Simulation summary

formula & space group & system & theory & remark & result \\
\hline
bare TiN(100) slab & - & reaction [C6H5N]H* + MoF6 → [C6H5N]MoF5* + HF at a full inhibitor layer of aniline (bound by aniline → C6H6N* + ½ H2; 4.5 per nm²), less one molecule per cell,, slab cell with a surface area of 1.78 nm² & rev-vdW-DF2//r²SCAN+rVV10 & not checked against measurements & ΔE, separated reactants → separated products -1.93 eV \\
free-standing ZrO2 slab (parent phase: monoclinic P21/c, orientation: (010), cation layers: 6) & - & NH3 coverage of 2 per 27 Å² on each side & LDA on r²SCAN+rVV10 geometries & not checked against measurements; sensitive to the arrangement of H & absolute electrostatic potential energy difference between the vacuum regions on either side of the slab 0.01 eV \\
Pd2Si & P-62m & randomly placed Pd vacancies, 9% of Pd sites, equivalent to 5.8 per 100 total lattice sites & r²SCAN on PBEsol geometries & a cell changed shape, which a film might not allow & density of states at the Fermi level 0.20 states/(eV atom) \\
β1-NiZn & P4/mmm & - & LAK & not checked against measurements & ballistic conductance per unit area across the (001) plane 1.05 ×10¹⁵ S/m²; ballistic conductance per unit area across the (100) plane 0.660 ×10¹⁵ S/m²; ballistic conductance per unit area across the (110) plane 0.575 ×10¹⁵ S/m²; ballistic conductance per unit area across the (101) plane 0.776 ×10¹⁵ S/m²; ballistic conductance per unit area across the (111) plane 0.721 ×10¹⁵ S/m²; mean ballistic G/A, averaged over all planes 0.754 ×10¹⁵ S/m² \\
amorphous InGaZnO4 & - & Ga atom (neighbours O at 1.86, 1.90, 1.91 and 1.94 Å; nearest metal Zn at 2.94 Å; 2.05 Å from the defect) at an O vacancy (charge +1; the missing O was bonded to 2 In and 2 Ga; nearest metals In at 2.0 Å, Ga at 2.1 Å, Ga at 2.3 Å, In at 2.6 Å and Zn at 2.9 Å) & LAK on r²SCAN geometries & a learned potential made the glass; it may ionize in a larger cell; this form is never the stable one in HSE06 & s-like net spin within the atom's PAW radius 0.013 electrons; spin-up minus spin-down p occupancy of the atom's PAW sphere 0.023 electrons; net spin of d character in the atom's projector augmented-wave sphere 0.015 electrons \\
SiH3N(C(CH3)(NCH3))(CH3) adsorbed on Si-terminated NiSi2(111) & - & - & rev-vdW-DF2 & this method missed its lab check & adsorbate binding energy (negative = attractive) -1.09 eV; formation energy (gas-phase reference states: CH4, NH3, SiH4, H2) 3.18 eV \\
the reaction CO* → C* + O* on Ru(10-15) precovered with 14.8 O per nm² & - & 1.35 nm² cell & harmonic transition-state theory on RPBE//rev-vdW-DF2 & the surface itself rearranges; the layer rearranges into a higher form than its reference, and a lower one may exist; the barrier may be too high, as the path starts above the reactants' lowest state; the search may have missed a lower arrangement of the layer & log10 kb (s⁻¹ per site, unit coverages) at 300 °C 8.8 \\
clean (110) surface of NiAl & - & C atom (bonded to H and 2 C; one of 5 alike) of intact adsorbed aniline, adsorbed at a surface density of 1.08 × 10¹⁴ per cm² & r²SCAN ΔSCF on r²SCAN+rVV10 geometries & its lab check passed, but had no case like this & C 1s binding energy (referenced to the Fermi level, calibrated to one measured line) 284.69 eV \\
Si-I & - & point defect Au_i, in the q = +1 charge state & DFT-HSE06 & from a small supercell, whose images affect the defect strongly; rough, as an atom is too loosely held to be harmonic & minimum principal value of the onsite force-constant tensor Φii of the gold atom 1.0 eV/Å²; on-site IFC of Au (intermediate axis) 11.7 eV/Å²; on-site spring constant k_max of gold in the direction of greatest stiffness 11.7 eV/Å² \\
a Ge dangling bond (backed by three Ge) near the interface of GeO2 on Ge(001) & - & 1.5 Å into the Ge from interface 2, total charge 0, reaction: Ge-H → bare Ge + H on a nearby anion & r²SCAN + harmonic transition-state theory & one path at one site in one model; only H's modes are counted; no tunnelling; not checked against measurements & ratio of forward rate constants for H and D, kf(H)/kf(D), at 125 °C 2.2; ratio of forward rate constants for H and D, kf(H)/kf(D), at 400 °C 1.8 \\
gas-phase reaction GaBr3(PMe3) → GaBr3 + PMe3 & - & - & CCSD(T)//PBE0-D3(BJ) & - & bond dissociation enthalpy (BDE) at 298 K 144.5 kJ mol⁻¹ \\
alpha-cristobalite SiO2 (101) surface carrying 4.9 × 10¹⁴ single silanols/cm² & - & band of the bend of OH bonded to Hf (2 modes per cell) at the reacting site after the step Hf-O-H* + SiH3(NiPr2) → Hf-O-SiH3* + HNiPr2 (earlier: HfCl4 binds at O-H and loses Cl as HCl, then H2O replaces the grafted group's Cl with OH, releasing HCl (three times)), A_cell = 1.6 nm² & r²SCAN+rVV10 & the product may have lower forms; less sure, as it couples to atoms that were held & assigned motion's contribution to the vibrational band 63 % \\
gaseous tris(acetylacetonato)aluminium (Al(acac)3) & - & Al atom (bonded to 6 O), isolated molecule & r²SCAN ΔSCF on r²SCAN+rVV10 geometries & its lab check passed, but lacked some of these elements & Al 2p3/2 XPS peak shift in binding energy, referenced to Al with 3 bonded Cl neighbours in AlCl3 vapour -3.48 eV; Al 2p3/2 BE shift, initial-state part (reference: Al bonded to 3 Cl in gas-phase AlCl3) -3.33 eV; final-state term of ΔBE(Al 2p3/2) vs. gas-phase AlCl3 (reference Al bonded to 3 Cl) -0.15 eV \\
gas-phase dissociative ionization e⁻ + SnMe3(Me-amd) → SnMe2(Me-amd)⁺ + CH3 + 2 e⁻ & - & Me-amd: N,N'-dimethylacetamidinato & B2GP-PLYP-D3(BJ)//ωB97X-D3(BJ) & not checked against measurements & thermodynamic energy threshold E_thr at 0 K 7.56 eV \\
the gas-phase ion-pair formation e⁻ + Fe(CO)3(PH3) → Fe(CO)2(PH3)⁻ + CO⁺ + e⁻ & - & - & ωB97M-V//ωB97X-D3(BJ) & not checked against measurements; the double hybrid and the other functionals disagree; a ground state's spin is unsure & thermodynamic energy threshold E_thr at 0 K 14.85 eV \\
W(OH)F4(a) + H(a) → WF4(a) + H2O(a) on tetragonal WSi2(112) (Si-terminated) & - & - & optB88-vdW//rev-vdW-DF2 & the same calculation in rev-vdW-DF2 missed its lab check; only an estimate, as no saddle converged & ΔE‡ from the separately adsorbed reactants 2.38 eV \\
amorphous In-Zn mixed oxide with a molar In-to-Zn ratio of 1:3 & - & O atom (bonded to 1 In and 3 Zn; 3.71 Å from the defect) at interstitial H (charge -1; as a hydroxyl; nearest metals Zn at 2.3 Å, Zn at 2.5 Å, Zn at 2.6 Å, In at 2.7 Å and Zn at 3.0 Å) & DFT-r2SCAN & not checked against measurements; a learned potential made the glass; it may ionize in a larger cell; metals trap two of the electrons, and in HSE06 such forms are almost never as stable as charge +1; without the cell's charged background, about 0.2 eV higher per unit of positive charge; with the core hole its sign may differ & initial-state contribution to the O 1s binding energy shift from the average over O atoms in the defect-free film 0.18 eV; defect-induced initial-state shift in the O 1s binding energy of the same atom -0.24 eV \\
aqueous conversion of [In(C6H5O7)(H2O)3] (octahedral, singlet, ligand bound by 1 alcohol O and 2 carboxyl O, protonated at carboxyl O) to [In(C6H6O7)(OH)(H2O)2] (octahedral, singlet, ligand bound by 1 alcohol OH and 2 carboxyl O, protonated at carboxyl O and coordinated alcohol O) & - & balanced by liquid water; ligand, in any protonation state: citrate & PBE0-D3(BJ)/SMD//B3LYP-D4 with no outer waters & not checked against measurements & ΔG°(25 °C) 20.0 kJ mol⁻¹ \\
the gas-phase dissociative ionization e⁻ + TiCpMe2 → TiCpMe + CH3⁺ + 2 e⁻ & - & - & r²SCAN-D4//ωB97X-D3(BJ) & not checked against measurements & thermodynamic energy threshold E_thr at 0 K 12.58 eV \\
AlN(0001) with three NH2 and one NH3 per four outermost Al atoms, one on each & - & F atom (in C4HF5; bonded to C; F-C 1.39 Å; one of 3 alike) of reacted hexafluorobutadiene (split into C4HF5 (with H from the slab, on N) and F (with no bond to the surface)), adsorbed at a surface density of 1.00 × 10¹⁴ per cm² & r²SCAN on r²SCAN+rVV10 geometries & the slab has an unscreened polarization field; other products may be lower & Bader charge on F in the ground state -0.66 e; net Bader charge of the core-ionized fluorine atom, core-hole charge included 0.05 e; extra electrons in the adsorbate's Bader volumes with the core hole relative to the ground state (overestimate of charge transfer) 0.38; spread of the F 1s initial-state shifts across like atoms (highest minus lowest) 0.35 eV \\
Rh(CH2CHCH2)(CO) + H2O → RhH(CH2CHCH2)(OH)(CO) (gas phase, oxidative addition) & - & - & ωB97X-D3(BJ) & - & ΔSr(T = 298 K, P = 1 bar) -150.0 J/(mol K); vibrational zero-point term in ΔrH 3.3 kJ mol⁻¹ \\
a single Cu adatom on Cu(111) with Ge in a quarter of its top layer & - & - & RPBE & the same calculation in r2SCAN+rVV10 missed its lab check on metal adatoms; the added element's arrangement is assumed & adatom adsorption energy, E_ads = E(slab+atom) − E(slab) − E(atom) -2.101 eV \\
wurtzite Al0.75Sc0.25N with 8.33% B on the cation sublattice & - & (0001) monodomain film, in-plane biaxial strain +2%, a single quasi-random Al32Sc12B4N48 configuration & DFT (LDA) & the same calculation in r2SCAN+rVV10 missed its lab check & substrate-clamped piezoelectric constant d33,f in the out-of-plane direction 18.63 pm/V \\
[Ge(C4H3O6)(OH)3]2- in aqueous media & - & trigonal bipyramidal, singlet, ligand bound by 1 alcohol O and 1 carboxyl O, protonated at alcohol O; ligand, in any protonation state: L-tartrate & B3LYP-D4/C-PCM with no outer waters & - & O-H bond distance (most positive H) 0.970 angstrom; ZPE correction 318.1 kJ mol⁻¹; coordination number of germanium 5 \\
orthorhombic NiSi & Pnma & point defect Y_Ni & DFT-PBEsol & not checked against measurements & trace of the relaxation volume tensor 21.8 Å³; biaxial strain coefficient of the formation energy, (001) plane, tensile strain positive -91 meV/%; strain coefficient of the formation energy for uniaxial stress along [100], tension positive -34 meV/% \\
reaction BC* → B* + C* on Al/Ir-terminated IrAl(110) & - & - & r²SCAN+rVV10//rev-vdW-DF2 & the same calculation in rev-vdW-DF2 missed its lab check & intrinsic activation energy of the surface step, from the adsorbed reactant 1.30 eV \\
amorphous In-Zn mixed oxide with a molar In-to-Zn ratio of 1:2 & - & Zn atom (bonded to 4 O; 3.91 Å from the defect) at interstitial H (charge -1; as a hydroxyl; nearest metals Zn at 2.3 Å, Zn at 2.4 Å, Zn at 2.5 Å, In at 2.8 Å and Zn at 3.0 Å) & DFT-r2SCAN & not checked against measurements; a learned potential made the glass; metals trap two of the electrons, and in HSE06 such forms are almost never as stable as charge +1; without the cell's charged background, about 0.2 eV higher per unit of positive charge; with the core hole its sign may differ & initial-state contribution to the Zn 1s binding energy shift from the average over Zn atoms in the defect-free film -0.11 eV; defect-induced initial-state shift in the Zn 1s binding energy of the same atom -0.08 eV \\
H⁻ + C2HF channel in DEA to gaseous CHF=CH & - & parent molecule: 2-fluorovinyl radical & PBE0-D3(BJ)//ωB97X-D3(BJ) & not checked against measurements & thermodynamic energy threshold E_thr at 0 K 1.59 eV \\
C2H5* dissociation to CH3CH* + H* on the Al3Sc(111) surface exposing both Al and Sc & - & - & harmonic transition-state theory on r²SCAN+rVV10//rev-vdW-DF2 & the same calculation in rev-vdW-DF2 missed its lab check on barriers & log₁₀ of the forward rate constant kf (s⁻¹) at 200 °C 4.4; log₁₀ of the forward rate constant kf (s⁻¹) at 300 °C 5.9; log₁₀ of the forward rate constant kf (s⁻¹) at 400 °C 7.0; log10 kb (s⁻¹ per site, unit coverages) at 300 °C 1.6 \\
non-crystalline In–Ga–Zn oxide with [In]:[Ga]:[Zn] = 1:1:2 & - & O atom (neighbours Zn at 1.95 Å (which has 4 O), Zn at 2.02 Å (5 O), Zn at 2.11 Å (3 O), In at 2.36 Å (6 O); 3.53 Å from the defect) at an O vacancy holding one H (charge 0; as H on metal; the missing O was bonded to 1 Ga and 2 Zn; nearest metals Ga at 1.8 Å, Zn at 2.1 Å, Zn at 2.7 Å, Zn at 2.8 Å and Zn at 3.7 Å) & LAK on r²SCAN geometries & a learned potential made the glass; it may ionize in a larger cell; this form is never the stable one in HSE06 & s-like net spin within the atom's PAW radius 0.011 electrons; spin-up minus spin-down p occupancy of the atom's PAW sphere 0.055 electrons \\
electron-impact cracking of MgCl(SH) gas to MgCl⁺ + SH + 2e⁻ & - & - & r²SCAN-D4//ωB97X-D3(BJ) & not checked against measurements & thermodynamic energy threshold E_thr at 0 K 11.21 eV \\
amorphous In-Ga mixed oxide with a molar In-to-Ga ratio of 1:2 & - & In atom (bonded to 6 O at 2.02 to 2.36 Å), quenched, defect-free, sample ID 1 & LAK on r²SCAN geometries & such values missed their lab check, which had only other elements; a learned potential made the glass & indium-115 quadrupolar coupling C_Q -326 MHz \\